Simulation summary

Q: What does r2SCAN+rVV10 give for a free-standing (001) film of 6 cation layers cut from antipolar orthorhombic (Pbca) Hf0.5Zr0.5O2 (indexed on a 10.0 × 5.2 × 5.1 Å cell, Hf and Zr in alternate planes, with 2 × (O replaced by NH) on each face per 53 Å² cell) (remark: not checked against measurements)?
A: The layer-averaged bond length for cation layer 1 (layer 1 outermost, both faces averaged) is 2.074 angstrom, the layer-averaged bond length for cation layer 2 (layer 1 outermost, both faces averaged) is 2.144 angstrom and the layer-averaged bond length for cation layer 3 (layer 1 outermost, both faces averaged) is 2.141 angstrom.